Computed values

GLLB-SC gives Zn₂HgCdTe₄ (Cm, monoclinic) an average electron effective mass of 0.05 m_e.
DFT (PBEsol) predicts that Ni₂Pt₂CoSi₄ (P3m1, trigonal) (+1% axial strain along [0001] at fixed cross-section) has a near-Fermi-level density of states (DOS, window half-width ≈ 0.2 eV) of 0.477 states/eV per atom, a strain energy per atom of 0.554 meV per atom and a uniaxial tensile stress (negative in compression) of 1.571 GPa.